First-principles data

tetragonal As4IrNi3Sr2 in P-4m2, no. 115 | DFT (r2SCAN) | density of states at the Fermi level: 0.57 per eV per atom
AmSi2 in I41/amd | DFT (r2SCAN) | density of states at the Fermi level: 0.27 per eV per atom
monoclinic CsInNpSe3 in P2_1/m, no. 11 | r²SCAN+rVV10 | density of states at the Fermi level: 0.28 per eV per atom
tetragonal Ga2GeNb5 in I4/mcm, no. 140 | DFT (r2SCAN) | density of states at the Fermi level: 0.72 per eV per atom
Sm5Ru2 in C2/c | DFT (r2SCAN) | density of states at the Fermi level: 0.79 per eV per atom
orthorhombic CuMg14MnO16 in Pmmm, no. 47 | r²SCAN+U | density of states at the Fermi level: 0.074 per eV per atom
tetragonal Rh5Sc4Y in P4/mmm, no. 123 | DFT (r2SCAN) | density of states at the Fermi level: 0.33 per eV per atom
FeCo2Ni in Cmme | DFT (r2SCAN) | density of states at the Fermi level: 0.54 per eV per atom